DFT results

Calculations on the Mg$_3$BSb$_3$ (10$\bar{1}$0) surface [P6$_3$/m] with r2SCAN+rVV10 (remark: may be polar) yield a specific surface energy of 0.64 J m-2.
Calculations on tetragonal Y$_2$Ge$_2$O$_7$ with G0W0@r2SCAN (with r2SCAN's spin-orbit coupling added) yield a theoretical minimum direct band gap (G0W0+SOC) of 6.70 eV and a theoretical G₀W₀+SOC gap difference E$_g$(direct) − E$_g$(fundamental) of 0.00 eV.
With r2SCAN+rVV10, we obtain for SnGe2Si2 [C2/m] a theoretical energy gap of 0.00 eV.
Calculations on Mn$_4$Fe$_6$Hg$_3$ [P$\bar{4}$m2] with r2SCAN yield a mass density of 9.73 g/cm^3, an E$_{hull}$ (compound itself excluded from the hull) of 75 meV per atom, a cohesive energy of 3.18 eV/atom and a density of states at the Fermi energy of 0.66 per eV per atom.
Calculations on KAlTe2 [R3] with r2SCAN+rVV10 yield a ΔH$_f$ of -0.81 eV/atom.
Calculations on BiWSbO$_6$ [Pca2$_1$] with r2SCAN yield a theoretical energy gap of 2.18 eV.
With r2SCAN+rVV10, we obtain for Sc4TeSe5 [Fdd2] a magnetic moment per atom of 0.00 μB per atom.
With the study of doping limits (r2SCAN, against HSE06's band edges), we obtain for Cu2CdSnSe3S [Cm] an n-type Fermi-level limit below E$_C$ of 0.05 eV and an E$_F$ − E$_V$ at the p-type doping limit of 0.13 eV.
Calculations on Tl$_2$Cd$_2$GaTa$_3$O$_{14}$ [C2/m] with r2SCAN+rVV10 yield a theoretical energy gap of 0.65 eV.
Calculations on Cu5In2Al3O10 [C2/m] with an optimally tuned hybrid (PBE-based) yield a short-range HFX fraction α$_{SR}$ (tuned) of 26.6 % and a spread of the Wannier function used for tuning of 0.99 Å².
With r2SCAN, we obtain for the Ba$_3$P$_2$Te$_6$ (11$\bar{2}$3) surface [R$\bar{3}$c] a specific surface energy of 0.25 J m-2.
With r2SCAN, we obtain for HfHg [P$\bar{3}$m1] a mean atomic volume of 22.1 Å3/atom.
With r2SCAN+U, we obtain for CuMg$_{15}$Ni$_{16}$O$_{32}$ [I4/mmm] a bulk modulus B of 190 GPa.
Calculations on Hf$_3$Sn$_2$C$_2$ [P$\bar{3}$m1] with PBEsol yield a mean atomic volume of 16.9 Å3/atom.
Calculations on SrCu$_2$GeSe$_4$ [Ama2] with the study of doping limits (r2SCAN, against HSE06's band edges) yield an E$_F$ − E$_V$ at the p-type doping limit of -0.05 eV and an n-type Fermi-level limit below E$_C$ of 0.87 eV.
With HSE06, we obtain for Sc$_3$SbO$_7$ [C222$_1$] a theoretical lowest direct bandgap of 5.38 eV.
Calculations on Ni10Co5O16 [R-3m] with r2SCANh yield a theoretical lowest direct bandgap of 2.51 eV, a mass density of 6.61 g/cm^3 and an E$_{hull}$ (compound itself excluded from the hull) of 40 meV per atom.
With r2SCAN, we obtain for Tm$_2$Re$_3$Si$_4$ [P2$_1$/c] (remark: 4f moments left out) a magnetic moment per atom of 0.00 μB per atom.
With r2SCAN, we obtain for Zr$_3$Pb$_2$C$_2$ [P$\bar{3}$m1] a ΔH$_f$ of -0.70 eV/atom.
With r2SCAN, we obtain for TlLaSe$_2$ [R$\bar{3}$m] a mean atomic volume of 32.4 Å3/atom.
Calculations on the point defect V$_{\mathrm{Zn}}^{0}$ in HgZnTe$_2$ [I$\bar{4}$2d] with r2SCAN+rVV10 yield a net magnetic moment of the vacancy supercell relative to the pristine supercell of 0.00 Bohr magnetons.
With PBEsol, we obtain for the CsLi$_2$Au$_4$ (001) surface [P4/mmm] a specific surface energy of 0.23 J m-2.
Calculations on Cs$_4$Ga$_4$TeSe$_7$ [P1] with r2SCAN yield a shear modulus of elasticity of 6 GPa and a Young modulus of 17 GPa.
With r2SCAN, we obtain for the Cu$_3$O$_4$ (100) surface [C2/m] a work function φ of 6.17 eV.